First-principles data

- Al7BN8 in Cm, W on Al's site, an ordered alloy, on the 4b site with 4 N neighbours at a mean 1.90 Å, with the pure elements as reservoirs: rev-vdW-DF2 with HSE06 band edges (remark: not checked against measurements) E<sub>form</sub> (E<sub>F</sub> at midgap) 4.88 eV, favored charge state for the Fermi level at the gap center 2 e
- beta-Si<sub>3</sub>N<sub>4</sub> (0001) surface bearing 6.0 NH<sub>2</sub> and 6.0 NH per nm², etch step (*N)2(*NH)SiF + COF2(g) → (*N)2SiF2 + *NH(COF) (COF2 breaking the Si-N back bond (to *NH)), A = 1.50 nm² per surface cell: r2SCAN+rVV10 ZPE(TS) − ZPE(adsorbed state) 0.00 eV, ZPE(TS) − ZPE(separated reactants) 0.02 eV, change in zero-point energy on adsorption, before reaction 0.02 eV, zero-point contribution to the reaction energy, referenced to the separated reactants and taken to the product 0.06 eV
- wurtzite-structure GaN containing 12.5 at.% beryllium and 12.5 at.% hafnium relative to total cations, zero pressure, one Ga<sub>36</sub>Be<sub>6</sub>Hf<sub>6</sub>N<sub>48</sub> SQS: r2SCAN+rVV10 (remark: not checked against measurements) a lattice parameter 3.196 Å, c lattice parameter 5.102 Å
- a-InGaZnO (In:Ga:Zn = 2:3:1), In atom (bonded to 6 O; to 5 O without the defect; 3.51 Å from the defect) at an O vacancy holding two H (charge +2; as one H on metal and a hydroxyl; the missing O was bonded to 2 In, 1 Ga and 1 Zn; nearest metals Ga at 1.8 Å, In at 2.2 Å, Zn at 2.5 Å, In at 2.5 Å and In at 3.6 Å): r²SCAN (remark: not checked against measurements; a learned potential made the glass; without the cell's charged background, about 0.2 eV higher per unit of positive charge; with the core hole its sign may differ) In 1s binding energy shift in the initial-state approximation, relative to the In mean in the pristine film 0.07 eV, In 1s BE shift (initial state only, same atom, defective minus pristine) 0.10 eV
- Cl at the Rh/TiN coincidence phase boundary with (111) planes facing each other and N-terminated TiN, interfacial solute density of one atom per 1.00 nm², 16:13 surface cells in coincidence at 13.9°, TiN side strained by -0.4% and -0.4%: r²SCAN (remark: not checked against measurements; an idealized interface, with no sites tried inside the TiN; the host has moments that may be an artifact) free-surface segregation energy of a solute from a substitutional site in bulk Rh to the TiN fracture surface (negative if bound) -4.73 eV
- gaseous ZnEtPh, name: ethyl(phenyl)zinc: ωB97X-D3(BJ) shortest Zn–C bond length (central atom to ligand) 1.939 Å, longest center-to-ligand Zn–C distance 1.950 Å, angle between two Zn–C bonds 180 deg
- isolated neutral Si–S atom pair, CM-frame energies, classical scattering off the repulsive wall of the lowest electronic state found: scalar-relativistic PBE0 (remark: not checked against measurements) transport cross-section σ<sub>tr</sub> at E = 100 eV 2.99 Å², transport cross-section σ<sub>tr</sub> at E = 300 eV 1.59 Å², transport cross-section σ<sub>tr</sub> at E = 1000 eV 0.724 Å², transport cross-section σ<sub>tr</sub> at E = 3000 eV 0.296 Å²
- Mo(110), with half a layer of O in threefold hollows (2×1), surface Mo atom (bonded to 2 O and 10 Mo, and to N of the adsorbate; 1.1 Å below the adsorbate-free surface's top heavy atom; one of 2 alike) beside reacted Ta(NMe2)5 (split into C8H24N4Ta (on Mo and O) and C2H6N (on Mo)), coverage 0.89 per nm²: r2SCAN ΔSCF on r2SCAN+rVV10 geometries (remark: its lab check passed, but had no case like this; other products may be lower) BE(Mo 3d5/2) relative to the Fermi edge with single-line experimental calibration 228.32 eV, Mo 3d5/2 relative binding energy (substrate line set to zero) 0.42 eV, initial-state contribution to the Mo 3d5/2 core-level shift relative to the substrate peak 0.47 eV, final-state contribution to the Mo 3d5/2 core-level shift relative to the substrate peak -0.05 eV
- removal of C<sub>2</sub>H<sub>4</sub> from gaseous NiCl<sub>2</sub>(C<sub>2</sub>H<sub>4</sub>) to leave NiCl<sub>2</sub>: CCSD(T)//ωB97X-D3(BJ) (remark: not checked against measurements) BDE(0 K) 0.64 eV
- the fcc Cu(111) / 12 F atoms per nm² / fcc Cu(111) junction, listed from the bottom up, close-packed rows parallel, the two leads aligned: LAK + Landauer transport (remark: the same calculation in r2SCAN missed its lab check on sharp joins of pure metals; an idealized interface) area-normalized resistance 8.00 fΩ m², mean electron reflection probability 89.9 %, Landauer–Büttiker conductance per unit area 0.1124 ×10¹⁵ S/m²
- Ga replacing Hf near the interface of an amorphous HfO<sub>2</sub> layer on amorphous InGaZn<sub>4</sub>O<sub>7</sub>, z = 0.7 Å into a-HfO<sub>2</sub> (z = 0 at interface 1), bonding neighbors: 5 O: HISS (remark: one site in one model; the same calculation in HSE06 missed its lab check) effective U for charge state 0 -0.63 eV
- bare TiN(100) vs. a-SiO<sub>2</sub>, σ(OH) = 4.1 nm⁻², initial uptake of RuO4 after the inhibitor N,N-dimethylaniline (100 Pa; a layer with a one-molecule gap in each cell wherever it stays), precursor partial pressure 10 Pa: transition-state theory on optB88-vdW//r2SCAN+rVV10 (no better than guessing on published processes) (remark: r2SCAN+rVV10 missed its lab check on sticking probabilities; first steps on ideal surfaces, not a film's selectivity; one patch of a glass that a learned potential made; the limits are for a further step that takes 1 s or no time; the slab has a lower form; this approach missed its lab check on selectivity) lower bound on log₁₀(r_TiN(100)/r_SiO<sub>2</sub>) at 150 °C 10.1, lower bound on log₁₀(r_TiN(100)/r_SiO<sub>2</sub>) at 250 °C 9.0, lower bound on log₁₀(r_TiN(100)/r_SiO<sub>2</sub>) at 350 °C 8.2, upper limit of lg(R_TiN(100)/R_SiO<sub>2</sub>) at T = 150 °C 22.2, upper limit of lg(R_TiN(100)/R_SiO<sub>2</sub>) at T = 250 °C 21.1, upper limit of lg(R_TiN(100)/R_SiO<sub>2</sub>) at T = 350 °C 20.3
- the aqueous cleavage of the Ge-O bond of GeH3-OH by HF, 3 further explicit waters, etchant at 1 mol/L, associative path: LC-ωPBE-D3(BJ)/SMD//B3LYP-D4 (remark: this method missed its lab check) relative Gibbs energy of the pre-reactive complex (25 °C, separated reactants as zero) 16.5 kJ/mol, G<sub>rel</sub> of the 1st intermediate (adduct, T = 25 °C, referenced to separated reactants) 64.7 kJ/mol, G(INT2, adduct) − G(separated reactants) at 25 °C 11.4 kJ/mol, Gibbs free energy of the product complex relative to the separated reactants at 25 °C 12.4 kJ/mol
- h-BN-like AlN with 4.17% In substitution on the cation sublattice, layers constrained to be planar, zero pressure, one Al<sub>46</sub>In<sub>2</sub>N<sub>48</sub> SQS: r²SCAN (remark: not checked against measurements) a lattice parameter 3.309 Å, c lattice parameter 4.191 Å
- AlN(0001) with θ(NH<sub>2</sub>) = 0.75 and θ(NH<sub>3</sub>) = 0.25 per top-layer Al atom, bis(2,4-dimethylpentadienyl)ruthenium adsorbed, slab cell with a surface area of 1.00 nm²: transition-state theory on optB88-vdW//r2SCAN+rVV10 (remark: not checked against measurements; the polar slab has an unscreened field) activation energy for molecular desorption from the Arrhenius equation at 250 °C 0.76 eV, log10 of the rate coefficient for molecular desorption in s⁻¹ at 150 °C 8.3, log10 of the rate coefficient for molecular desorption in s⁻¹ at 250 °C 10.0, log10 of the rate coefficient for molecular desorption in s⁻¹ at 350 °C 11.2, log10 of the rate coefficient for molecular desorption in s⁻¹ at 450 °C 12.0
- gaseous Htfac, name: trifluoroacetylacetone (enol): binary-encounter-Bethe (BEB) theory on Hartree-Fock orbitals with an ωB97M-V threshold (remark: not checked against measurements) electron collisional ionisation rate coefficient in a Maxwellian plasma with kT_e = 2 eV 1.4e-16 m³/s, electron collisional ionisation rate coefficient in a Maxwellian plasma with kT_e = 3 eV 1.3e-15 m³/s, electron collisional ionisation rate coefficient in a Maxwellian plasma with kT_e = 5 eV 1e-14 m³/s, electron collisional ionisation rate coefficient in a Maxwellian plasma with kT_e = 10 eV 6.7e-14 m³/s
- Ru at an Al site of the [-111] Σ7 (321) symmetric tilt grain boundary in RuAl with the CsCl structure, areal concentration: one antisite defect in every 1.00 nm²: RPBE (remark: not checked against measurements) Rice-Wang Δ(2γ_int) per antisite atom, negative if embrittling, with the antisite atom at its most stable site on either fracture surface 0.28 eV
- periclase (magnesium oxide), Ba<sub>Mg</sub>, neutral charge state: HSE06 Ba self-force constant (same in all directions) 19.4 eV/Å²
- an adlayer of tmm on Ru(10-11), 0.93 nm² cell, tmm: trimethylenemethane: rev-vdW-DF2 (remark: a forced packing, past saturation) average formation energy per adsorbed species at 5.4 per square nanometre, relative to CH<sub>4</sub> and H<sub>2</sub> in the gas phase 3.90 eV
- La-doped ZnO (P63mc, 6.25% of Zn sites substituted, 2.6×10²¹ cm⁻³), periodic neutral impurities, r2SCAN lattice of the undoped host, spin-orbit coupling neglected: LAK on r2SCAN geometries (remark: not checked against measurements) E<sub>F</sub> − E<sub>C</sub> (rigid-band approximation, undoped host at the same electron concentration) 1.737 eV, Fermi-level density of states N(E<sub>F</sub>) for the same number of electrons in rigid host bands 3.3e+21 per eV per cm³
- the reaction CH3NH* → CH3* + NH* on Co/Si-terminated CoSi(100): rev-vdW-DF2 (remark: this method missed its lab check) E<sub>TS</sub> − E<sub>IS</sub>, with the adsorbed reactant as initial state 1.84 eV
- zinc-blende gallium phosphide, Ge<sub>P</sub>, q = -1, defect density 1×10²⁰ cm⁻³, without phonon-carrier scattering: HSE06 (partly with r2SCAN force constants) + T-matrix and Boltzmann transport (remark: the same calculation in r2SCAN missed its lab check on dopants that give free carriers; the defect's scattering is probably a little low) κ<sub>L</sub> (300 K, boundary MFP 20 nm) 7.20 W m-1 K-1, κ<sub>L</sub> (300 K, boundary MFP 100 nm) 17.0 W m-1 K-1, κ<sub>L</sub> (300 K, boundary MFP 1000 nm) 37.1 W m-1 K-1
- gaseous BH2Et, name: ethylborane: binary-encounter-Bethe (BEB) theory on Hartree-Fock orbitals with an ωB97M-V threshold (remark: not checked against measurements) maximum total electron-impact ionization cross section 8.23 Å², electron energy at the peak of the ionisation cross section 72 eV
- antipolar orthorhombic Pbca ZrO<sub>2</sub> with cation fractions of 6.25% yttrium and 6.25% tantalum, in-plane lattice fixed to the polar phase's (001) plane at +2% biaxial strain, most stable orientation of this phase, one Zr<sub>28</sub>Y<sub>2</sub>Ta<sub>2</sub>O<sub>64</sub> special quasirandom structure: r2SCAN+rVV10 (remark: not checked against measurements) ΔE relative to the polar Pca2_1 film -18.1 meV per formula unit
- m-hafnia, C<sub>i</sub>, spin state with total moment 1 μB for defect charge -1 and 0 μB for defect charge -2, metastable form of the defect at charge -1: HISS (remark: one charge is never the lowest (negative U); the host also self-traps holes; such values missed their lab check) E<sub>em</sub>^vert (h⁺ capture, initial q = -2) 2.83 eV, vertical photoionisation energy for hole release from charge state -1 5.30 eV
- gaseous HfCl3(NH2)⁺, doublet, cation of: amidotrichlorohafnium: ωB97X-D3(BJ) Hirshfeld atomic charge of Hf 0.82 e, per-atom Cl Hirshfeld charge -0.07 e, amido ligand charge (Hirshfeld) 0.41 e, Hirshfeld spin on Hf 0.03, Hirshfeld spin population on each Cl atom 0.03, Hirshfeld spin on NH2 0.93
- CH<sub>3</sub> adsorbed on Ni-terminated δ-Ni<sub>2</sub>Si(100) (axes b < a < c), lateral cell area: 1.05 nm²: optB88-vdW//rev-vdW-DF2 (remark: not checked against measurements; the surface itself rearranges; at best metastable in rev-vdW-DF2; may be far too high, as forms that rebuild the surface were set aside) average E<sub>ads</sub> at 12.4 adsorbates/nm², negative for exothermic adsorption -1.26 eV
- the reactant complex of the gas-phase protolysis Zn(CH3)2 + N2H4 → Zn(NH2NH)(CH3) + CH4, singlet: ωB97X-D3(BJ) entropy difference ΔS vs. free reactants (298 K, 1 bar) -129.9 J/(mol K), Hirshfeld fragment charge (first reactant) -0.16 e
- wurtzite gallium nitride in P6<sub>3</sub>mc, As<sub>Ga</sub>, net spin moment: 1 μB for charge +1, 0 μB for charge 0: r2SCAN + one-dimensional multiphonon theory with HSE06 coupling (remark: one charge is never the lowest (negative U); one vibration describes it poorly; near or past the s-wave limit, so it only shows fast capture; such values missed their lab check badly, and real capture can be far faster) electron capture cross-section σ<sub>n</sub> at 300 K via direct multiphonon emission, defect charge q = +1 before capture 1.3e-13 cm²
- 4H-silicon carbide, Ta<sub>C</sub>, polytype 4H, site C(k), defect charge +1, Ta off-site after relaxation, scattering by free carriers excluded, direction-averaged: r2SCAN + T-matrix and Boltzmann transport (remark: this method missed its lab check on dopants that give free carriers; the defect's scattering is probably a little low; rough, as it's largely extrapolated to long waves) κ<sub>ph</sub> (T = 300 K, n<sub>def</sub> = 1 × 10²¹ cm⁻³) 30.0 W m-1 K-1
- a-InGaZnO<sub>4</sub> (cooling rate 270 K/ps), In atom (neighbours O at 2.07, 2.07, 2.18, 2.21, 2.43 and 2.43 Å; nearest metal Zn at 2.93 Å; 7.57 Å from the defect) at an O vacancy holding one H (charge 0; as H on metal; the missing O was bonded to 2 In and 2 Zn; nearest metals Zn at 1.7 Å, Zn at 1.7 Å, In at 2.7 Å, Ga at 3.0 Å and In at 3.2 Å): LAK on r2SCAN geometries (remark: a learned potential made the glass; the structure isn't a minimum in HSE06; it may ionize in a larger cell; this form is never the stable one in HSE06) s-projected atomic spin population (PAW sphere) 0.001 electrons, atomic p spin population (PAW sphere) 0.000 electrons, d contribution to the atomic spin moment inside the PAW sphere 0.000 electrons
- amorphous Al2O3 with 7.2 OH per nm², carrying the product of O-H* + Mo(NMe2)4 → O-Mo(NMe2)3* + HNMe2, H2 adsorbed, 1.11 nm² cell, gas at 10 Pa: transition-state theory on r2SCAN+rVV10 (remark: not checked against measurements; a structure isn't fully relaxed; its electronic state is in doubt; one patch of a glass that a learned potential made; the precursor's own reaction is doubtful; the slab has a lower form) log10 θ<sub>eq</sub> of the intact molecule at 250 °C, neglecting reactions -8.8